Calculated properties

r2SCAN+rVV10 predicts that ordered Mg0.2Cd0.8Se0.2Te0.8 (space group #8) has a calculated largest energy gap near the Fermi level of 1.317 eV and a calculated energy separation between the highest filled and lowest empty states of 1.317 eV.
optPBE-vdW gives the ordered InP0.6Sb0.4(100) surface (space group #5) (19.4 Å thin film) an ionization potential (IP) of 4.45 eV.
rVV10 gives the Ta_Hf defect (next to 6 Se) in Hf2SnSe4Te2 (space group #156) (substituted fraction x = 1/8) a N(E) within ~0.4 eV of EF of 0.362 states/eV per atom.
HSE12s gives a two-dimensional crystal of HfMoSn2Se8 (space group #12) (layer number N = 1) (remark: not the ground state) a magnetic moment per atom of 0.15 μB/atom.